Calculated properties

a-SiO2 with 4.1 OH/nm², etch step (*O)3SiF + H(g) → (*O)2SiF• + *OH (H• breaking the Si-O back bond, from the O side), initial bond lengths at one Si site: Si–F 1.58 Å, Si–O 1.60, 1.61, 1.63 Å, cell area 1.45 nm² / r2SCAN+rVV10 (remark: one patch of a glass that a learned potential made; one site of one small amorphous model; the reference surface relaxed to a lower form; the surface is metastable, as it has a lower form) / Bader charge of the reacting O atom at the transition state -1.56 e / Bader charge of the reacting Si atom at the transition state 3.13 e / Bader charge of the reacting H atom at the transition state 0.21 e
amorphous TiO2 with 4.1 OH per nm², reaction C5H13O2Si* + H* → C3H8 + C2H6O2Si* at a full inhibitor layer of trimethoxy(propyl)silane (bound by Si(nPr)(OMe)3 + H* → SiC5H13O2* + CH4O; 2.0 per nm²), 1.46 nm² cell / transition-state theory on rev-vdW-DF2//r2SCAN+rVV10 (remark: r2SCAN+rVV10 missed its lab check on layers' densities and losses; a higher saddle may lie on the way; one patch of a glass that a learned potential made; other bonds change too; the loss may only thin the layer) / log10 of the net turnover frequency in s⁻¹ at 150 °C, neglecting competing reactions -7.5 / log10 of the net turnover frequency in s⁻¹ at 250 °C, neglecting competing reactions -3.5 / log10 of the net turnover frequency in s⁻¹ at 350 °C, neglecting competing reactions -0.8 / log10 of the net turnover frequency in s⁻¹ at 450 °C, neglecting competing reactions 1.2
dissociation of SiF2(SH) into SiF(SH) and F in the gas phase / CCSD(T)//ωB97X-D3(BJ) (remark: not checked against measurements) / bond dissociation energy at 0 K 4.62 eV
the gas-phase reaction P(OtBu)3 → P(OH)(OtBu)2 + Me2C=CH2 / transition-state theory on r2SCAN-D4//PBE0-D3(BJ) (remark: not checked against measurements) / log10 of the HPL rate constant k∞ in s⁻¹ at 200 °C -6.6 / log10 of the HPL rate constant k∞ in s⁻¹ at 300 °C -2.9 / log10 of the HPL rate constant k∞ in s⁻¹ at 400 °C -0.4
conversion of Br2 and In(OH)2(PH2)(H2O) to PH2Br and InBr(OH)2(H2O) in an aqueous medium, undissociated solutes at 1 mol L⁻¹ in pure water, no explicit solvent molecules / DLPNO-CCSD(T)/CBS//B3LYP-D4 plus ωB97M-V/SMD solvation (remark: checked against only a few measurements) / free-energy change ΔG from reactants to products at 25 °C -193.0 kJ mol⁻¹
gaseous NFCl2⁺, doublet, cation of: dichlorofluoroamine / ωB97X-D3(BJ) / vibrational wavenumber in the harmonic approximation (mode 1 out of 6, lowest first) 218 cm⁻¹ / vibrational wavenumber in the harmonic approximation (mode 2 out of 6, lowest first) 316 cm⁻¹ / vibrational wavenumber in the harmonic approximation (mode 3 out of 6, lowest first) 413 cm⁻¹ / vibrational wavenumber in the harmonic approximation (mode 4 out of 6, lowest first) 612 cm⁻¹ / vibrational wavenumber in the harmonic approximation (mode 5 out of 6, lowest first) 1017 cm⁻¹ / vibrational wavenumber in the harmonic approximation (mode 6 out of 6, lowest first) 1160 cm⁻¹
CoIn3 (space group P42/mnm, No. 136), cell and coordinates from the r²SCAN meta-GGA / HSE06 + Boltzmann transport with a constant mean free path (remark: not checked against measurements) / transverse Lorentz-force magnetoresistance Δρ/ρ (mean over three axes, B × MFP = 100 T nm) 2.8 % / transverse Lorentz-force magnetoresistance Δρ/ρ (mean over three axes, B × MFP = 1000 T nm) 85 % / relative resistivity change from orbital motion in a longitudinal magnetic field, averaged over three axes at Bℓ = 100 T nm 2.1 % / relative resistivity change from orbital motion in a longitudinal magnetic field, averaged over three axes at Bℓ = 1000 T nm 44 %
Sn-doped, O-deficient polar orthorhombic Pca2_1 HfO2 with Sn on 6.25% of cation sites and uncompensated vacancies on 1.56% of O sites, zero external stress, single Hf30Sn2O63 SQS cell, concerted ferroelectric switching via tetragonal geometry / r2SCAN+rVV10 (remark: this method missed its lab check; the tetragonal structure is distorted; real films switch at far lower fields) / intrinsic E_c from the steepest slope of the path (forward) 16.3 MV/cm / intrinsic coercive field from the maximum slope of the switching path, backward 12.1 MV/cm
gaseous TiF2(NH3), name: amminedifluorotitanium / PBE0-D3(BJ)//ωB97X-D3(BJ) (remark: the singlet is spin-contaminated, so the true gap is probably about twice this) / relative electronic energy of the singlet (triplet = 0) 0.32 eV
W_4/MgO(100) (clean surface), energetically preferred 3D or upright adsorption geometry / r2SCAN+rVV10 / r_min(W-W) within the cluster 2.19 angstrom / d_min(O_surf) 2.07 angstrom / Bader charge transfer from the cluster to the support (positive when the cluster loses electrons) -0.16 e / cluster net spin magnetic moment from Hirshfeld analysis 0.0 Bohr magnetons / cluster–substrate binding energy excluding the relaxation of the detached cluster (positive = bound) 3.99 eV
wurtzite Al0.67Sc0.33N(0001) film sandwiched between Ti-terminated TiN(111) electrodes under short-circuit conditions, 6-cation-layer film, minority cations ordered in zigzag chains, NaCl-type TiN electrodes strained to the film's lattice, monodomain, sharp interfaces / LDA on r2SCAN+rVV10 geometries (remark: the same calculation in HSE06 missed its lab check; the electrode is strained by up to 5.6%; the film is so thin that its interfaces distort its middle; a band edge may be pinned at the Fermi level) / n-type Schottky barrier with polarisation pointing away from the interface 0.21 eV / electron injection barrier at the electrode to which the polarization points 1.45 eV / p-type Schottky barrier with polarisation pointing away from the interface 2.51 eV / hole SBH at the interface on the head side of the polarization vector 1.27 eV
Rh(CH3C(O)CHC(CH2)O)(acac)(ads) → Rh(acac)(ads) + CH3C(O)CHC(CH2)O(ads) on Rh(111), acac: acetylacetonate / rev-vdW-DF2 (remark: this method puts whole depositions too far uphill) / reaction energy relative to isolated adsorbed species, without coadsorbate interactions 0.93 eV